Computed values

[r²SCAN+rVV10] a free-standing (100) film of 6 cation layers cut from antipolar orthorhombic (Pbca) HfO2, indexed on a 10.0 × 5.2 × 5.0 Å cell, at +3% biaxial strain, bare (remark: the same calculation in HSE06 missed its lab check; it may have no barrier to the lower form; only metastable; the k-mesh can miss a band edge): ionisation energy (from the bulk band edge, mean of both faces) = 8.06 eV
[one-shot HSE06 on r²SCAN+rVV10 orbitals and geometries] slab model of the orthorhombic Pca21 Hf0.5Zr0.5O2 (001) surface (free-standing, 6 cation layers), polar axis c, Hf and Zr in alternate planes, with 3 H2O taken up on each face and 1 × (H⁺ taken off on the positive face and H⁺ added on the negative face) per 26 Å² cell (remark: this method missed its lab check; some molecules are loosely bound and turn easily; sensitive to the arrangement of H; the k-mesh can miss a band edge): ionisation energy (from the bulk band edge, polarization's positive face) = 7.10 eV, ionisation energy (from the bulk band edge, polarization's negative face) = 6.16 eV
[r²SCAN+rVV10] a free-standing (100) film of 6 cation layers cut from polar orthorhombic (Pca21) ZrO2, polar axis c, with 1 H2O taken up on each face per 26 Å² cell (remark: not checked against measurements; sensitive to the arrangement of H; the k-mesh can miss a band edge): ionisation energy (mean of both faces) = 7.14 eV, electron affinity (mean of both faces) = 2.69 eV, theoretical band gap (counting any surface states) = 4.45 eV